WAlO4 (C2/m), +2% biaxial strain in the (001) plane by HSE06 hybrid DFT => first-shell O bond distance (max.) 2.039 angstrom, ε_zz (z normal to the (001) plane) -1.868 %
barium tungsten oxide (Ba2WO5) (Pnma, no. 62), +3% axial strain in the [001] direction by r2SCAN meta-GGA => first-shell O bond distance (max.) 2.074 angstrom, mean lateral strain ε_lat -0.792 %
In2Si2O7 (C2/m), -1% uniaxial strain along [001] by HSE06 hybrid DFT => first-shell O bond distance (max.) 1.632 angstrom, mean lateral strain ε_lat 0.343 %
SnHfSiGeO7 (P1, no. 1), -2.4% axial strain in the [001] direction by r2SCAN meta-GGA => first-shell O bond distance (max.) 1.770 angstrom, mean lateral strain ε_lat 0.629 %
Sn2O3 (C2/m), -1% biaxial strain in the (001) plane by r2SCAN+D3(BJ) => first-shell O bond distance (max.) 2.132 angstrom, ε_zz (z normal to the (001) plane) 0.319 %
hafnium tin oxide (HfSnO4) (Cmmm, no. 65), +1% (001) biaxial strain by r2SCAN meta-GGA => first-shell O bond distance (max.) 2.101 angstrom, ε_zz (z normal to the (001) plane) -0.624 %
beta-magnesium pyrovanadate, -2% (010) biaxial strain by r2SCAN meta-GGA => first-shell O bond distance (max.) 1.812 angstrom, ε_zz (z normal to the (010) plane) 1.527 %
tantalum(V) oxide (Ta2O5) (Pmmn, no. 59), +1.5% (001) biaxial strain by r2SCAN meta-GGA => first-shell O bond distance (max.) 2.234 angstrom, ε_zz (z normal to the (001) plane) -0.608 %
barium copper oxide (Ba2CuO3) (Immm, no. 71), -0.75% (001) biaxial strain by r2SCAN meta-GGA => first-shell O bond distance (max.) 2.043 angstrom, ε_zz (z normal to the (001) plane) 0.593 %
Rh2O3(II)-type indium sesquioxide by HSE06 hybrid DFT => first-shell O bond distance (max.) 2.297 angstrom
FeAs2O (Pmc2_1, no. 26), -1.2% axial strain in the [100] direction by r2SCAN+D3(BJ) => first-shell O bond distance (max.) 1.920 angstrom, mean lateral strain ε_lat 0.431 %
SiO2 (C2), -0.75% uniaxial strain along [100] by r2SCAN meta-GGA => first-shell O bond distance (max.) 1.635 angstrom, mean lateral strain ε_lat 0.255 %